r2SCAN+rVV10 run on M-phase (P21/c) HfO2 (-111) film with 6 layers of metal ions and vacuum on both sides, 2×1 cell, bare (remark: not checked against measurements) finished: effective CN in cation plane 1, numbered from the surface inward and averaged over both faces = 5.8, effective CN in cation plane 2, numbered from the surface inward and averaged over both faces = 6.8, effective CN in cation plane 3, numbered from the surface inward and averaged over both faces = 6.8